* Cd4KP3 (space group R-3m, no. 166): PBE0 calculated electronic band gap 1.25 eV
* rock-salt yttrium monosulphide: r2SCAN meta-GGA average DOS within approximately ±0.2 eV of the Fermi level 0.439 states/eV per atom, ⟨vF⟩ 9.026 10⁵ m/s
* EuNi2As2 (space group I4/mmm), +0.8% biaxial strain in the (001) plane: SevenNet-l3i5 (machine-learned potential) atomic volume 17.2 Å^3/atom
* aluminium nitride (AlN): HSE06 hybrid DFT calculated minimum direct band gap 5.343 eV [experiment: band gap 6.2 eV (2H, direct)]
* Al2YIn3N6 (space group Cm, no. 8): PET-OMAD-S (machine-learned potential) incompressibility 141 GPa
* Ga2Sn2Te5 (space group P-3m1, no. 164): r2SCAN+rVV10 (remark: doubtful) average DOS within approximately ±0.2 eV of the Fermi level 0.407 states/eV per atom
* defect chalcopyrite mercury indium selenide: DFT (PBE) directionally averaged hole effective mass (harmonic mean) 0.217 mₑ
* SrBPF10 (space group P-62m, no. 189): DFT (PBEsol) atomic volume 13.5 Å^3/atom
* scheelite-type silver pertechnetate, +3% axial strain in the [001] direction: r2SCAN meta-GGA (remark: doubtful) shortest Ag nearest-neighbour distance 2.530 angstrom, longest Ag bond length in the first coordination shell 2.556 angstrom
* Zn5S4Se (space group R3m, no. 160): PBE+D3(BJ) directionally averaged hole effective mass (harmonic mean) 0.418 mₑ
* ReMoC2Se2 (space group P2/m, no. 10): LDA (VWN) average DOS within approximately ±0.2 eV of the Fermi level 0.382 states/eV per atom
* InSbSe3 (space group R3m, no. 160), external pressure of 8 GPa: PET-OMAD-S (machine-learned potential) atomic volume 21.9 Å^3/atom
* NiHfSi (space group F-43m, no. 216): PW91 second-order elastic constant C44 91.85 GPa, Voigt-Reuss-Hill Poisson ratio ν_VRH 0.262, longitudinal wave velocity of the polycrystalline aggregate 5.544 km s⁻¹, polycrystalline shear wave velocity 3.147 km s⁻¹, Debye characteristic temperature from elastic data 411.6 K
* WO3 (space group Pm-3m), +1% biaxial strain in the (001) plane: HSE06@PBE calculated electronic band gap 2.15 eV [experiment: WO3 (P21/c): band gap 2.7 eV (n-type)]
* LaMnP (space group P63/mmc): DFT (PBE) total magnetic moment per atom 0.99 μB per atom
* NbTa3N4 (space group Pmm2, no. 25): PET-OMat-S (machine-learned potential) lowest zone-centre optic mode frequency (negative when imaginary) 141.9 cm⁻¹
* Pb2BaAs2O8 (space group P1, no. 1), biaxial ε∥ = +2%, (010) plane: SevenNet-l3i5 (machine-learned potential) strain-induced change in total energy 3.079 meV per atom, ⟨σ∥⟩ (tension positive) 1.437 GPa
* NaV11O17 (space group Cm): PBE+U total magnetic moment per atom 0.07 μB per atom
* CrV3O8 (space group Cmmm, no. 65), biaxial ε∥ = +1.5%, (001) plane: DFT (PBEsol) average DOS within approximately ±0.4 eV of the Fermi level 0.467 states/eV per atom, spin polarisation of the electronic states near the Fermi level 57.76 %, largest atomic spin magnetic moment 1.996 μB, strain-induced change in total energy 5.354 meV per atom, ⟨σ∥⟩ (tension positive) 5.864 GPa
* CdLi6Cl8 (space group Fm-3m, no. 225): DFT (PBEsol) electron effective mass 0.47 mₑ
* Cd4YSbO4 (space group P4/mmm, no. 123): DFT (PBE) lowest zone-centre optic mode frequency (negative when imaginary) 39.18 cm⁻¹
* Ti2PbSnO6 (space group R-3): SevenNet-l3i5 (machine-learned potential) formation energy from the elements -2.14 eV atom⁻¹
* CoLiF4 (space group P2_1/c, no. 14), -3% axial strain in the [100] direction: MACE-MPA-0 (machine-learned potential) (remark: not the ground state) strain-induced change in total energy 1.864 meV per atom, uniaxial stress (tension positive) -1.692 GPa
* Al2YLaO6 (space group R32, no. 155), biaxial ε∥ = -3%, (10-10) plane: DFT (PBEsol) (remark: doubtful: the cells may differ in a second way, such as a distortion that only some of them made, so their differences needn't come from the stated change) directionally averaged hole effective mass (harmonic mean) 0.946 mₑ, strain-induced change in total energy 24.83 meV per atom